Simulation summary

Formula, System, Theory, Remark, Net W growth per cycle (100 °C) [atoms/nm²], Net W growth per cycle (200 °C) [atoms/nm²], Net W growth per cycle (300 °C) [atoms/nm²], Net W growth per cycle (400 °C) [atoms/nm²]
thermal W ALD on W(110) with W((CH3)3CN)2(N(CH3)2)2 as the precursor and then O2 as the co-reactant, "doses: 10 Pa for 2 s then 100 Pa for 10 s, with 5 s purges", a mean-field microkinetic model on rev-vdW-DF2 (worse than guessing on published processes), "this model missed its lab check; the growth of metal is probably false, as such processes give oxides; the model has no sink for the precursor's carbon, so any that stays limits growth; saturation is unsure, as dense layers rebuild the surface; no growth of W, with solid W17O47 favoured; that may be false, as this functional puts deposition too far uphill", 0.00, 0.00, 0.00, 0.00